Formula & Symmetry & Theory & Result \\
\hline
SrCaMo$_{2}$O$_{8}$ & #119 & GW (G₀W₀@r2SCAN) & calculated minimum direct energy gap 6.60 eV; quasi-particle pole strength at the valence band top 0.76; spectral weight of the quasiparticle peak at the CBM 0.81; calculated SOC-corrected band gap 6.60 eV; calculated smallest direct gap including spin–orbit coupling (SOC) 6.60 eV \\
Zr$_{3}$Ni$_{2}$PdZn$_{3}$ & #189 & DFT-r2SCAN & minimum Pd–Zn interatomic distance 2.56 Å; minimum Ni–Zn interatomic distance 2.57 Å; minimum Zr–Ni interatomic distance 2.72 Å \\
La$_{4}$Ir$_{2}$Se & #166 & r2SCAN+rVV10 & unscreened Drude plasma energy 1.15 eV; smallest principal Drude plasma energy ħω_p 0.84 eV; lowest plasmon energy 10.89 eV; solar absorptance at zero transmittance 52 %; daylight transmittance of a 10 nm film 52 %; hyperbolic bandwidth 0.00 eV \\
TaRuB & #51 & DFT-r2SCAN & calculated SOC-corrected band gap 0.00 eV \\
Ag$_{2}$AuSb & #123 & DFT-r2SCAN & hyperbolic bandwidth 0.00 eV; avg. Im ε$_{inter}$ for λ from 800 to 2500 nm 15 \\
Sr$_{2}$LaFe$_{2}$O$_{7}$ & #139 & r2SCAN+U & O 2p PDOS per atom integrated over occupied states 5.1; centre of gravity of the occupied O 2p states with respect to the Fermi energy -3.14 eV \\
Mg3PdIn & C2/m & DFT-r2SCAN & Pd 4d PDOS per atom integrated over occupied states 9.6; centre of gravity of the occupied Pd 4d states with respect to the Fermi energy -3.32 eV; In 5s PDOS per atom integrated over occupied states 1.5; centre of gravity of the occupied In 5s states with respect to the Fermi energy -5.89 eV; In 5p PDOS per atom integrated over occupied states 3.3; centre of gravity of the occupied In 5p states with respect to the Fermi energy -2.49 eV \\
Ru$_{2}$NbSn & #139 & DFT-r2SCAN & ω$_{p}$ 3.41 eV; Fermi-surface rms average of v$_{F}$ 3.83 ×10⁵ m/s; bulk resistivity × electron mean free path 16.8 ×10⁻¹⁶ Ω m²; lowest Drude plasma frequency 2.36 eV; maximum plasma energy ħω_p 3.82 eV; ρ × λ (best axis) 13.2 ×10⁻¹⁶ Ω m² \\